First-principles data

r2SCAN run on Si2ON2 [Cmc21], interstitial Ag finished: Q_Bader(Ag), q = +1 = 0.62 e, Q_Bader(Ag), q = -1 = -0.30 e
r2SCAN run on 3C-SiC [No. 216], Ag_Si defect (remark: this charge state isn't settled) finished: Q_Bader(Ag), q = +1 = 0.50 e
r²SCAN+rVV10 run on 2H-WS₂ [No. 194], Ag_W defect finished: Q_Bader(Ag), q = -2 = 0.41 e
r2SCAN run on cuprite (Cu₂O), Ag_Cu defect finished: Q_Bader(Ag), q = 0 = 0.42 e
r2SCAN run on α-quartz SiO2 [P3221], interstitial Ag finished: Q_Bader(Ag), q = +2 = 1.07 e, Q_Bader(Ag), q = +1 = 0.70 e, Q_Bader(Ag), q = -1 = -0.15 e